Computed values

Task: estimate the non-spin-polarized r²SCAN+rVV10//rev-vdW-DF2 result for scission of surface-bound SiH₂CH₃ into surface-bound CH₃ and SiH₂ on Ru(0001) (remark: the same calculation in rev-vdW-DF2 missed its lab check; these minima needn't be the lowest).
Answer: Ea (forward, from the last local minimum before the TS) 0.245 eV and reverse reaction barrier, Eb,rev, from the minimum reached by downhill relaxation from the TS to the product side 0.420 eV

Task: estimate the HSE06 ΔSCF on r²SCAN+rVV10 geometries result for a Si atom (bonded to 2 Cl, and to O of the surface) of intact adsorbed SiCl2 on amorphous Al₂O₃ surface with OH at an areal density of 7.2 nm⁻² (adsorbed at a surface density of 0.90 × 10¹⁴ per cm²) (remark: not checked against measurements; one small patch, and a learned potential made the glass; the surface is metastable, as it has a lower form; at best metastable, as a reacted form is lower; a bond of the surface opens).
Answer: Si 2p3/2 binding energy shift relative to Si bonded to 2 Cl in gas-phase SiCl₂ -2.69 eV

Q: What does r2SCAN give for t-Hf₀.₅Zr₀.₅O₂:Cd (P42/nmc) with 3.12% Cd on the cation sublattice and 1.56% charge-compensating V_O on the O sublattice (fully relaxed, single Zr₁₆Hf₁₅CdO₆₃ SQS) (remark: the same calculation in r2SCAN+rVV10 missed its lab check)?
A: The total energy relative to the ferroelectric orthorhombic phase (Pca21) is 42.1 meV per formula unit.

Q: What does RPBE//rev-vdW-DF2 give for the surface reaction CH₃Cl(ads) → CH₃(ads) + Cl(ads) on ScSi(010) with mixed Sc/Si termination (c < a < b)?
A: The transition-state energy referenced to the vapour-phase reactant is 0.08 eV.